Mn17S18 (space group R-3m) by DFT-r2SCAN -> average Bader charge of Mn 1.26 e, average Bader charge of S -1.19 e
TiFeSb (space group Pnma) by DFT-r2SCAN -> average Bader charge of Ti 1.22 e, average Bader charge of Fe -0.26 e, average Bader charge of Sb -0.97 e
Ca5Au12Al2 (space group C2/m) by DFT-r2SCAN -> average Bader charge of Ca 1.43 e, average Bader charge of Au -0.90 e, average Bader charge of Al 1.85 e
Sc6NiRu5 (space group Immm) by DFT-r2SCAN -> average Bader charge of Sc 1.48 e, average Bader charge of Ni -1.14 e, average Bader charge of Ru -1.55 e
Sc4Bi3Te (space group Cmmm) by r²SCAN+rVV10 -> average Bader charge of Sc 1.55 e, average Bader charge of Bi -1.59 e, average Bader charge of Te -1.42 e
AsPS3 (space group Ima2) by r²SCAN+rVV10 -> average Bader charge of As 0.73 e, average Bader charge of P 1.26 e, average Bader charge of S -0.66 e
Rb4RuH6 (space group R-3c) by DFT-r2SCAN -> average Bader charge of Rb 0.77 e, average Bader charge of Ru 0.21 e, average Bader charge of H -0.55 e
Ta11O2 (space group P1) by DFT-r2SCAN -> average Bader charge of Ta 0.26 e, average Bader charge of O -1.44 e
BiCdO2I (space group P2_1/m) by r²SCAN+rVV10 -> average Bader charge of Bi 1.82 e, average Bader charge of Cd 1.21 e, average Bader charge of O -1.23 e, average Bader charge of I -0.56 e
Co2Pd (space group P-3m1) by DFT-r2SCAN -> average Bader charge of Co 0.14 e, average Bader charge of Pd -0.28 e
Tb(CH3ON)2(HCO2)3 (space group C2) by DFT-r2SCAN -> average Bader charge of N -1.33 e, average Bader charge of H 0.26 e, average Bader charge of Tb 2.34 e, average Bader charge of C 1.66 e, average Bader charge of O -1.29 e
C10H10Cl10Cu3N2 (space group P-1) by r²SCAN+rVV10 -> average Bader charge of N -1.37 e, average Bader charge of H 0.23 e, average Bader charge of Cu 1.01 e, average Bader charge of C 0.24 e, average Bader charge of Cl -0.50 e
Hf4ZnGa11 (space group P4mm) by DFT-r2SCAN -> average Bader charge of Hf 1.30 e, average Bader charge of Zn -0.33 e, average Bader charge of Ga -0.44 e
Rb2OsBr4Cl2 (space group C2/m) by r²SCAN+rVV10 -> average Bader charge of Rb 0.86 e, average Bader charge of Os 1.29 e, average Bader charge of Br -0.50 e, average Bader charge of Cl -0.51 e
Ni2Fe3Nb(PO4)6 (space group R3) by r²SCAN+U -> average Bader charge of Ni 1.46 e, average Bader charge of Fe 2.07 e, average Bader charge of Nb 2.98 e, average Bader charge of P 3.90 e, average Bader charge of O -1.48 e
TcCl2F2 (space group Immm) by r²SCAN+rVV10 -> average Bader charge of Tc 1.91 e, average Bader charge of Cl -0.34 e, average Bader charge of F -0.62 e